## Sr2ScO3Cl (P4/nmm, no. 129)
MS1 results
conduction-band effective mass: 0.54 m₀

## CsPb2F5 (I4/mmm)
r2SCAN results
conduction-band effective mass: 0.43 m₀